DFT results

formula  space group  case  method  remark  result
4H-silicon carbide  -  O_C–N_C center, 4H polytype, charge 0, spin 1/2, on the hexagonal site of C and the quasi-cubic site of C, about Cs symmetry, nucleus: Si with 3 C at 1.86 to 2.00 Å and 1 Si at 2.47 Å, 2.47 Å from the atom with the most spin  PBEsol on HSE06 geometries  this charge is never the stable one  net spin within the atom's Voronoi cell 0.017 electrons
diamond cubic silicon  -  C_i–Pt_Si center, charge +1, spin 1/2, about Cs symmetry, nucleus: Si with 4 Si at 2.34 to 2.36 Å, 3.19 Å from the atom with the most spin, mean of 2 alike  DD-PBE0 on HSE06 geometries  -  net spin within the atom's Voronoi cell 0.035 electrons
quartz (silica)  P3_221, #154  Ag_Si defect, charge 0, spin 1/2, about C2 symmetry, nucleus: Si with 4 O at 1.61 to 1.62 Å, 4.13 Å from the atom with the most spin, mean of 2 alike  PBEsol on HSE06 geometries  HSE06, which gave the structure, may spread the hole too far  net spin within the atom's Voronoi cell 0.001 electrons
β-silicon nitride  -  Mg_Si defect, charge -1, spin 1/2, about Cs symmetry, nucleus: Si with 4 N at 1.72 to 1.74 Å, 1.74 Å from the atom with the most spin, mean of 2 alike  HSE06  -  net spin within the atom's Voronoi cell 0.004 electrons; site-projected net spin of s character (PAW sphere) -0.003 electrons; p-projected spin magnetization within the atom's PAW sphere -0.006 electrons; integrated d spin density inside the atomic PAW sphere 0.007 electrons
HZO  Pc, #7  C_O defect, polar orthorhombic phase, Hf and Zr in alternate (001) planes, charge +1, spin 1/2, on the O site with 2 Hf and 2 Zr at a mean 2.19 Å, about C1 symmetry, nucleus: Hf with 6 O at 2.02 to 2.36 Å and 1 C at 2.53 Å, 2.53 Å from the atom with the most spin  DD-PBE0 on HSE06 geometries  this charge is never the stable one  net spin within the atom's Voronoi cell 0.039 electrons
IGZO  P2/m, #10  V_Ga–W_In center, Ga and Zn ordered in rows, charge +1, spin 1/2, on the In site with 6 O at a mean 2.19 Å, about C1 symmetry, nucleus: W with 7 O at 1.79 to 2.41 Å, part of the defect, 4.52 Å from the atom with the most spin  DD-PBE0 on HSE06 geometries  not fully relaxed  net spin within the atom's Voronoi cell 0.000 electrons
baddeleyite-type hafnium oxide  -  W_Hf defect, charge -1, spin 3/2, about C1 symmetry, nucleus: Hf with 7 O at 2.04 to 2.24 Å, 3.15 Å from the atom with the most spin  r2SCAN on HSE06 geometries  -  net spin within the atom's Voronoi cell 0.010 electrons
HfSiO4  I41/amd  vacancy of O next to a vacancy of O, charge -1, spin 1/2, about C1 symmetry, nucleus: Si with 3 O at 1.69 to 1.70 Å, 3.02 Å from the atom with the most spin  PBEsol on HSE06 geometries  this charge is never the stable one  net spin within the atom's Voronoi cell 0.092 electrons
zinc-blende SiGe  -  V_Si–P_Ge center, an ordered alloy, charge 0, spin 1/2, about Cs symmetry, nucleus: Si with 4 Ge at 2.40 Å, 6.08 Å from the atom with the most spin  r2SCAN on HSE06 geometries  -  net spin within the atom's Voronoi cell 0.017 electrons